Computed values

r2SCAN+U+rVV10 gives the (110) surface of LiO₄TiV [Imma] a surface energy of 1.29 J/m².

r2SCAN predicts that the (101) surface of CaGa₃Mg [I4̄m2] has a surface energy of 0.98 J/m².

r2SCAN gives the (100) surface of NdPt2AlSi [P4/nmm] a surface energy of 1.37 J/m².

r2SCAN predicts that the (011̄2) surface of InSbSe [P3̄m1] (remark: perhaps lowered by a distortion) has a surface energy of 0.31 J/m².

r2SCAN predicts that the (111) surface of Cu3Au-type PbPt₃ has a surface energy of 1.06 J/m².

r2SCAN gives the (110) surface of half-Heusler NiSbZn (spin polarisation off) a surface energy of 1.05 J/m².

r2SCAN predicts that the (110) surface of cubic perovskite CdCsF₃ has a surface energy of 0.56 J/m².

r2SCAN predicts that the (102) surface of TiVAl2 [P4/mmm] has a surface energy of 1.70 J/m².

r2SCAN gives the (001) surface of BaMn₂P₂ [I4/mmm] a surface energy of 0.70 J/m².

r2SCAN gives the (001) surface of AsCuGeSe [Pmn2₁] a surface energy of 0.56 J/m².

r2SCAN gives the (110) surface of Ti3Re2Pt [P4/mmm] a surface energy of 2.68 J/m².

r2SCAN gives the (106̄) surface of Ag₈In₃ [P2₁/m] a surface energy of 0.71 J/m².